Calculated properties

According to DFT (r2SCAN), an In atom (bonded to 5 O; 3.01 Å from the defect) at an O vacancy (charge 0; the missing O was bonded to 2 In and 1 Ga; nearest metals Ga at 1.7 Å, In at 1.9 Å, In at 2.4 Å, In at 3.0 Å and Ga at 3.1 Å) in a-InGaO (In:Ga = 2:1) (remark: not checked against measurements; a learned potential made the glass; with the core hole its sign may differ) has an In 1s binding energy shift without final-state effects, relative to the In average in the defect-free film of 0.31 eV and an In 1s BE shift (initial state only, same atom, defective minus pristine) of 0.26 eV.
At the DFT (r2SCAN) level, an In atom (bonded to 4 O and 1 H; to 5 O without the defect; 1.99 Å from the defect) at an O vacancy holding one H (charge +1; as H on metal; the missing O was bonded to 2 In and 1 Ga; nearest metals Ga at 1.8 Å, In at 2.1 Å, In at 2.6 Å, In at 3.2 Å and In at 3.7 Å) in amorphous In-Ga-Zn oxide (In:Ga:Zn = 3:1:1) (remark: not checked against measurements; a learned potential made the glass; without the cell's charged background, about 0.2 eV higher per unit of positive charge; with the core hole its sign may differ) shows an In 1s binding energy shift without final-state effects, relative to the In average in the defect-free film of 0.82 eV and an In 1s BE shift (initial state only, same atom, defective minus pristine) of 0.51 eV.
According to DFT (r2SCAN), an In atom (bonded to 6 O; 2.56 Å from the defect) at interstitial H (charge +1; as a hydroxyl; nearest metals Zn at 2.3 Å, In at 2.6 Å, In at 2.7 Å, In at 2.8 Å and In at 3.0 Å) in amorphous In-Zn oxide (In:Zn = 2:1) (remark: not checked against measurements; a learned potential made the glass; without the cell's charged background, about 0.2 eV higher per unit of positive charge; with the core hole its sign may differ) has an In 1s binding energy shift without final-state effects, relative to the In average in the defect-free film of 0.05 eV and an In 1s BE shift (initial state only, same atom, defective minus pristine) of 0.22 eV.
At the DFT (r2SCAN) level, an In atom (bonded to 5 O; to 6 O without the defect; 2.39 Å from the defect) at an O vacancy with one H 2.3 Å away (charge -1; as H on metal; the missing O was bonded to 2 In and 2 Ga; the metals nearest to the vacant site are In at 1.8 Å, Ga at 2.2 Å, In at 2.4 Å, Ga at 2.4 Å and In at 2.8 Å) in amorphous In-Ga-Zn oxide (In:Ga:Zn = 3:2:1) (remark: not checked against measurements; a learned potential made the glass; metals trap two of the electrons, and in HSE06 such forms are almost never as stable as charge +1; without the cell's charged background, about 0.2 eV higher per unit of positive charge; with the core hole its sign may differ) shows an In 1s binding energy shift without final-state effects, relative to the In average in the defect-free film of 0.69 eV and an In 1s BE shift (initial state only, same atom, defective minus pristine) of 0.54 eV.